crystal	symmetry	system	theory	energy of formation [eV per atom]
CuAuAgIn	P4/mmm	2 + 2 superlattice	WC	-0.04
NiPtAg₂Cu₄ intermetallic	P4/mmm	SL with (m, n) = (2, 2)	PBEsol	0.05